At the r²SCAN-D4//rev-vdW-DF2 level, the sublimation Hf2(C6H15NSi)2(NMe2)4(s) → Hf2(C6H15NSi)2(NMe2)4(g) (C6H15NSi has SMILES CC(C)(C)[Si](C)(C)[N-2]) (P21/c phase, molecular solid, 2 formula units in each primitive cell) (remark: the same calculation in rev-vdW-DF2 missed its lab check on differences between like compounds) shows a solid-to-gas enthalpy change at 298 K of 133.1 kJ/mol. At the r²SCAN+rVV10//rev-vdW-DF2 level, solid Ga(C8H14NO)(NMe2)2 (C8H14NO has SMILES CC([O-])=CC(C)=NC(C)C) (P21/c phase, molecular solid, 4 formula units in each primitive cell) (remark: the same calculation in rev-vdW-DF2 missed its lab check on differences between like compounds) shows a solid-to-gas enthalpy change at 298 K of 123.0 kJ/mol.